Calculated properties

1. dissociative ionization of gas-phase CrO$_3$ by electron impact to give CrO$_2$⁺ + O + 2e⁻: PBE0-D3(BJ)//ωB97X-D3(BJ) (remark: not checked against measurements) thermochemical threshold E$_{th}$(0 K) 13.86 eV
2. dissociative electron attachment to gas-phase (CF$_3$)$_2$CO forming CF$_3$⁻ and CF$_3$CO, parent molecule: hexafluoroacetone: CCSD(T)//ωB97X-D3(BJ) (remark: not checked against measurements) thermochemical threshold E$_{th}$(0 K) 1.76 eV
3. VCl$_2$(NCO)⁻ formation by electron attachment to gas-phase VCl$_3$(NCO) with loss of a neutral chlorine atom: PBE0-D3(BJ)//ωB97X-D3(BJ) (remark: not checked against measurements) thermochemical threshold E$_{th}$(0 K) 0.17 eV
4. the gas-phase dissociative electron attachment e⁻ + Si(SH)3 → Si(SH)2 + SH⁻: B2GP-PLYP-D3(BJ)//ωB97X-D3(BJ) (remark: not checked against measurements) thermochemical threshold E$_{th}$(0 K) -0.23 eV
5. gas-phase dissociative ionization e⁻ + SiH3(nBu) → SiH2(nBu)⁺ + H + 2 e⁻: PBE0-D3(BJ)//ωB97X-D3(BJ) (remark: not checked against measurements) thermochemical threshold E$_{th}$(0 K) 10.38 eV
6. the gas-phase dissociative electron attachment e⁻ + NiOF → NiF⁻ + O: B2GP-PLYP-D3(BJ)//ωB97X-D3(BJ) (remark: not checked against measurements; a ground state's spin is unsure) thermochemical threshold E$_{th}$(0 K) 2.97 eV
7. gas-phase dissociative ionization e⁻ + SiF(OMe) → SiF⁺ + OCH3 + 2 e⁻: B2GP-PLYP-D3(BJ)//ωB97X-D3(BJ) (remark: not checked against measurements) thermochemical threshold E$_{th}$(0 K) 12.30 eV
8. dissociative electron attachment to gas-phase FSO3H yielding H⁻ and OSFO2, parent molecule: fluorosulfonic acid: PBE0-D3(BJ)//ωB97X-D3(BJ) (remark: not checked against measurements) thermochemical threshold E$_{th}$(0 K) 3.86 eV
9. gas-phase ion-pair formation e⁻ + BMeBr2 → BMeBr⁺ + Br⁻ + e⁻: B2GP-PLYP-D3(BJ)//ωB97X-D3(BJ) (remark: not checked against measurements) thermochemical threshold E$_{th}$(0 K) 7.68 eV
10. gas-phase dissociative ionization e⁻ + Hdmamp → CH3C(CH2)(CH3)OH⁺ (rearranged) + NMe2 + 2 e⁻, parent molecule: 1-dimethylamino-2-methyl-2-propanol: r²SCAN-D4//ωB97X-D3(BJ) thermochemical threshold E$_{th}$(0 K) 8.84 eV
11. e + BH$_2$(NCO) → NCO + BH$_2$+ + 2e (dissociative ionization, gas phase): ωB97M-V//ωB97X-D3(BJ) (remark: not checked against measurements) thermochemical threshold E$_{th}$(0 K) 14.10 eV
12. the gas-phase dissociative ionization e⁻ + SeO(OH)2 → Se(OH)2 + O⁺ + 2 e⁻: CCSD(T)//ωB97X-D3(BJ) (remark: not checked against measurements) thermochemical threshold E$_{th}$(0 K) 17.64 eV
13. gas-phase ion-pair formation e⁻ + acnac → CH3C(O)CHC(CH3)N⁺ (rearranged) + CH3⁻ + e⁻, parent molecule: the neutral radical of the 4-methylamino-3-penten-2-onato ligand: PBE0-D3(BJ)//ωB97X-D3(BJ) (remark: not checked against measurements) thermochemical threshold E$_{th}$(0 K) 8.77 eV
14. the gas-phase dissociative ionization e⁻ + Ge2 → Ge⁺ + Ge + 2 e⁻, parent molecule: digermanium: PBE0-D3(BJ)//ωB97X-D3(BJ) (remark: not checked against measurements; an atom's spin-orbit lowering may be too small) thermochemical threshold E$_{th}$(0 K) 10.66 eV
15. gas-phase dissociative electron attachment e⁻ + GeMe3(NCO) → GeMe3⁻ + NCO: PBE0-D3(BJ)//ωB97X-D3(BJ) (remark: not checked against measurements) thermochemical threshold E$_{th}$(0 K) 3.38 eV
16. the gas-phase ion-pair formation e⁻ + SnMe2Cl2 → SnMeCl2⁻ + CH3⁺ + e⁻: B2GP-PLYP-D3(BJ)//ωB97X-D3(BJ) (remark: not checked against measurements) thermochemical threshold E$_{th}$(0 K) 9.49 eV
17. gas-phase dissociative electron attachment e⁻ + Zn(allyl)Me → ZnMe⁻ + allyl: PBE0-D3(BJ)//ωB97X-D3(BJ) (remark: not checked against measurements) thermochemical threshold E$_{th}$(0 K) 1.56 eV
18. the gas-phase dissociative electron attachment e⁻ + RuCpH(CO) → RuCp(CO) + H⁻: PBE0-D3(BJ)//ωB97X-D3(BJ) (remark: not checked against measurements) thermochemical threshold E$_{th}$(0 K) 2.30 eV
19. GeHCl⁻ formation by electron attachment to gas-phase GeH$_2$Cl with loss of a neutral hydrogen atom: r²SCAN-D4//ωB97X-D3(BJ) (remark: not checked against measurements) thermochemical threshold E$_{th}$(0 K) 0.61 eV
20. the gas-phase ion-pair formation e⁻ + StBu → tBu⁺ + S⁻ + e⁻, parent molecule: tert-butanethiyl radical: r²SCAN-D4//ωB97X-D3(BJ) (remark: not checked against measurements) thermochemical threshold E$_{th}$(0 K) 7.46 eV
21. gas-phase dissociative ionization e⁻ + TiCpMe2 → TiMe2 + Cp⁺ + 2 e⁻: B2GP-PLYP-D3(BJ)//ωB97X-D3(BJ) (remark: not checked against measurements) thermochemical threshold E$_{th}$(0 K) 12.45 eV
22. gas-phase ion-pair formation e⁻ + Ni(CO)(N2) → Ni(N2)⁻ (as loosely held pieces) + CO⁺ + e⁻: PBE0-D3(BJ)//ωB97X-D3(BJ) (remark: not checked against measurements; the double hybrid and the other functionals disagree) thermochemical threshold E$_{th}$(0 K) 15.55 eV
23. the gas-phase ion-pair formation e⁻ + SiMe3(NC4H8) → SiMe3⁻ + NC4H8⁺ (rearranged) + e⁻, ligand: pyrrolidino: r²SCAN-D4//ωB97X-D3(BJ) (remark: not checked against measurements) thermochemical threshold E$_{th}$(0 K) 8.38 eV
24. gas-phase dissociative ionization e⁻ + HfCp2(NH2) → HfCp2⁺ + NH2 + 2 e⁻: B2GP-PLYP-D3(BJ)//ωB97X-D3(BJ) (remark: not checked against measurements) thermochemical threshold E$_{th}$(0 K) 9.90 eV